First-principles data

The (110) surface of SrY4Rh5 [P4/mmm] (4.8 Å film) was studied in PBEsol (remark: doubtful), where its density of states within about 0.2 eV of the Fermi energy equals 0.598 states/eV per atom.
Within PBEsol, a neutral manganese vacancy (V_{Mn}) in MnPt2Ni5 [Pmmm] (supercell of 32 atoms) is found to have a mean outward displacement of first-shell atoms from the defect site of -0.029 Å and a largest displacement magnitude among host-lattice atoms of 0.039 Å.
Within r2SCAN, the (101) surface of Sc3Zn2In [P4/mmm] (9.5 Å film) is found to have a surface energy per unit area of 1.48 J/m².
V2PdAu5 [I4/mmm] was studied in r2SCAN, where its heat of formation equals -0.05 eV atom⁻¹.